Task: estimate the DFT (r2SCAN) result for the (110) surface of Zr3Fe2Rh (P4/mmm) (9.0 Å film).
Answer: average nearest-neighbor distance 2.706 Å, film thickness measured between the outermost atomic centers 7.014 Å and shortest interatomic distance d_min 2.647 Å

Q: What does DFT (r2SCAN) give for a (110) slab of Ru2CoNi2Al5 (P4mm, tetragonal) (d_slab = 6.2 Å)?
A: The electron work function is 4.89 eV.

Q: What does DFT (r2SCAN) give for a two-dimensional structure of Cu2Sb2S5?
A: The electron work function is 5.98 eV.

Task: estimate the DFT (r2SCAN) result for the (11-20) surface of NiAl5 (P-3m1) (4.2 Å film).
Answer: electron work function 4.40 eV

Task: estimate the optPBE-vdW result for C-site N (next to 6 Nb) in TaNb2MoC2 (P3m1, trigonal) (1 out of 8).
Answer: mean density of states in a window of roughly ±0.4 eV centred on EF 0.402 states/eV per atom

Q: What does BEEF-vdW give for neutral interstitial N in Ta4Nb4CN3 (P3m1, trigonal) (48-atom cell, μi = μi(pure element)) (remark: doubtful: it includes the strain energy of another functional's geometry)?
A: The formation energy is -1.11 eV.

Task: estimate the HISS result for the (110) surface of Ti5Ru4Cu (P4/m) (14.4 Å film) (remark: doubtful: it includes the strain energy of another functional's geometry).
Answer: surface energy 3.19 J/m2

Task: estimate the DFT (LDA) result for Sc6Ir3RhCu2 (Cm, monoclinic).
Answer: mean density of states in a window of roughly ±0.4 eV centred on EF 0.561 states/eV per atom